Calculated properties

r2SCAN gives an In atom (bonded to 5 O; 3.08 Å from the defect) at interstitial H (charge -1; as H on metal; nearest metals Zn at 1.6 Å, Ga at 1.8 Å, Ga at 2.7 Å, In at 3.1 Å and Ga at 3.3 Å) in amorphous InGaZnO4 (remark: not checked against measurements; a learned potential made the glass; usually not the lowest form at this charge; without the cell's charged background, about 0.2 eV higher per unit of positive charge; with the core hole its sign may differ) an In 1s XPS binding energy shift (initial-state approximation) referenced to the mean of all In sites in the defect-free film of 0.02 eV and an initial-state In 1s core-level shift (CLS) from the same atom's binding energy in the pristine structure of -0.37 eV.